Calculated properties

Crystal	Symmetry	Theory	Optical absorption edge at 10 μm⁻¹ (direct transitions only) [eV]	α_dir(589 nm) [per μm]	Ideal solar cell efficiency for a 0.5 μm thick absorber with direct absorption only [%]
U₃SrK₄O₁₂	Im-3m, No. 229	r2SCAN shifted to the HSE06 gap	4.37	0.00	0.0